Q: What does r2SCAN + spin-orbit coupling give for HgCdAt4 [P-4m2]?
A: The VB spin splitting is 11 meV, the α (VB spin splitting) is 0.74 eV Å, the conduction-band spin splitting is 0.00 meV and the conduction band spin splitting parameter αc is 0.12 eV Å.

Q: What does DFT (r2SCAN) give for mullite-type Al₂Ga₂Bi₂O₉?
A: The zz component of the Bi electric-field-gradient tensor in its principal axis system is -51.1 ×10²¹ V/m², the ηQ(Bi) is 0.15, the Bi quadrupolar coupling constant CQ (absolute value) is 521 MHz, the highest Bi NQR frequency is 86.7 MHz, the zz component of the Ga electric-field-gradient tensor in its principal axis system is 3.87 ×10²¹ V/m² and the ηQ(Ga) is 0.47.

Task: estimate the r2SCAN+U shifted to the HSE06 gap result for orthorhombic CoFr₂F₅ [No. 47].
Answer: n(0) 1.53, electronic dielectric constant 2.34, refractive index at 589 nm 1.55, birefringence in the long-wavelength limit 0.012, birefringence at 589 nm 0.014 and Abbe number Vd 41

Task: estimate the r2SCAN+U result for monoclinic InCrB₂F₈ [No. 12].
Answer: fractional change in magnetic moment per fractional change in volume 0.05 and bulk modulus B 16.3 GPa

Q: What does DFT (r2SCAN) give for monoclinic Ni₂Sb₃As [No. 6]?
A: The ε″ (interband, 0.5 eV) is 36, the ε″ (interband, 0.75 eV) is 26, the ε″ (interband, 1 eV) is 24, the ε″ (interband, 1.25 eV) is 24, the ε″ (interband, 1.5 eV) is 29 and the ε″ (interband, 2 eV) is 35.

Task: estimate the DFT (r2SCAN) result for K5TlF6 [C2/m].
Answer: effective mass of electrons at an angle of 6° to the normal of the ab plane 0.88 m₀, electron mass 6° off the a-axis 1.2 m₀ and electron effective mass along b 1.2 m₀

Task: estimate the r2SCAN+U result for monoclinic Ta₂NiMg₂O₈ [No. 15].
Answer: Ni-site μ_spin magnitude (incl. SOC) 1.71 Bohr magnetons and total ms (with SOC) 2.00 μB per formula unit

Task: estimate the r2SCAN+rVV10 result for monoclinic AgRb₃Cs₂Cl₆ [No. 12].
Answer: Cs 5p orbital occupancy per atom 6.0, VBM-referenced center of mass of the occupied Cs 5p partial DOS -6.92 eV, Rb 4p orbital occupancy per atom 6.0, VBM-referenced center of mass of the occupied Rb 4p partial DOS -9.45 eV, Ag 4d orbital occupancy per atom 9.9 and VBM-referenced center of mass of the occupied Ag 4d partial DOS -1.49 eV

Task: estimate the DFT (r2SCAN) result for monoclinic SnInF₇ [No. 14].
Answer: zz component of the In electric-field-gradient tensor in its principal axis system -3.85 ×10²¹ V/m², ηQ(In) 0.74, In quadrupolar coupling constant CQ (absolute value) 71.9 MHz, highest In NQR frequency 11.4 MHz, zz component of the Sn electric-field-gradient tensor in its principal axis system -2.32 ×10²¹ V/m² and ηQ(Sn) 0.56

Task: estimate the DFT (r2SCAN) result for tetragonal AlNi₆Si [No. 123].
Answer: ħω_p (intraband, unscreened) 2.91 eV, minimum unscreened plasma energy over polarizations 2.83 eV, first (lowest) plasmon energy 20.01 eV, −Re(ε)/Im(ε) at a wavelength of 633 nm 0.46, absorptance averaged over the solar spectrum in the opaque limit 33 % and T_lum (film thickness 10 nm) 18 %

Q: What does DFT (r2SCAN) give for orthorhombic CuSrAs₂ [No. 63]?
A: The CIELAB lightness L* is 70, the CIELAB red-green coordinate a* is 4, the CIELAB b* is 8 and the CIE 1976 a,b chroma is 9.

Q: What does DFT (r2SCAN) give for tetragonal Ga₄Co₂Mn [No. 123]?
A: The shortest Co–Ga bond length is 2.43 Å and the shortest Mn–Ga bond length is 2.57 Å.

Task: estimate the DFT (r2SCAN) result for monoclinic Re₂ThRb₂N₆ [No. 12].
Answer: hull distance 33 meV/atom, cohesive energy of the solid 5.35 eV/atom, density ρ 6.48 g/cc and formation energy per atom including spin-orbit coupling -0.679 eV/atom

Task: estimate the DFT (r2SCAN) result for orthorhombic Sn₄Au₂Pd₂Sr₃ [No. 71].
Answer: average net Bader charge per Sr atom 1.45 e, average net Bader charge per Pd atom -0.80 e, average net Bader charge per Au atom -1.15 e and average net Bader charge per Sn atom -0.12 e

Task: estimate the DFT (r2SCAN) result for orthorhombic IrRhRuTa [No. 47].
Answer: λ_dip (reflectance) 720 nm and dip reflectance 53 %

Q: What does r2SCAN+rVV10 give for tetragonal MgAg₂GeSe₄ [No. 82]?
A: The electron effective mass in the ab plane is 0.15 m₀ and the electron effective mass along the c axis is 0.14 m₀.

Q: What does DFT (r2SCAN) give for hexagonal Pd₃La₂Sb [No. 194]?
A: The absorption cross section per unit volume of a small sphere in water from 400 to 700 nm is 14 μm²/μm³ and the absorption cross section per unit volume of a small sphere in water from 700 to 1350 nm is 2.6 μm²/μm³.

Task: estimate the r2SCAN+rVV10 shifted to the HSE06 gap result for monoclinic C₁₀H₁₀CdCl₂N₂ [No. 14].
Answer: n (λ = 589 nm, E at 19° to a) 1.61, refractive index nb at 589 nm 1.87 and index of refraction at 589 nm for light polarized 25° from the c-axis 1.88

Task: estimate the r2SCAN+rVV10 result for monoclinic C₁₂H₁₅IO₆ [No. 4].
Answer: ΔHf -0.36 eV/atom

Task: estimate the DFT (r2SCAN) result for monoclinic SnPd₂Y [No. 11].
Answer: theoretical band gap 0.00 eV
Measurements on SnPd2Y (D0_3 (BiF3 type), Fm-3m) find a band gap of 0 eV (a metal, no gap).

Task: estimate the r2SCAN+rVV10 result for Au4Bi3Sb [Pm-3m].
Answer: mean atomic volume 24.5 Å³ per atom

Q: What does DFT (r2SCAN) give for hexagonal Pt₃Hf₇ [No. 186]?
A: The ΔHf is -0.73 eV/atom.

Task: estimate the DFT (r2SCAN) result for tetragonal NpPaTl₂O₆ [No. 139].
Answer: n-type DOS effective mass 9.9 m₀, Nc at 300 K 7.8e+20 per cm³, gap to the next-higher conduction band in the same spin channel 0.03 eV, energy distance to the bottom of the conduction band of opposite spin 0.41 eV, mh* 5.7 m₀ and m*_DOS,h 5.2 m₀

Task: estimate the DFT (r2SCAN) result for tetragonal Sn₂PdIrCa [No. 129].
Answer: shortest Ir–Sn bond length 2.56 Å, shortest Pd–Sn bond length 2.65 Å and shortest Ca–Pd bond length 3.46 Å